1. Ga4N3P (R3m): HSE (remark: doubtful: it includes the strain energy of another functional's geometry) formation energy per atom -0.32 eV/atom
2. ZnAlSbTe (R3m): r²SCAN formation energy per atom -0.40 eV/atom
3. Ba3Po4Sr (Pm-3m): r²SCAN formation energy per atom -1.84 eV/atom
4. B4FeW3 (Pc): GGA-PBEsol formation energy per atom -0.37 eV/atom
5. Co8Ni4TaTi2W (Fmm2): GGA-PBEsol formation energy per atom -0.29 eV/atom
6. LaYMg6 (P4/mmm): SevenNet-0 (machine-learned potential) formation energy per atom -0.09 eV/atom
7. CN3Nb3Zr (P3m1): HSE (remark: doubtful: it includes the strain energy of another functional's geometry) formation energy per atom -1.22 eV/atom
8. AgAuBr3Cl3Cs2 (Fmm2): MACE-MPA-0 (machine-learned potential) formation energy per atom -1.14 eV/atom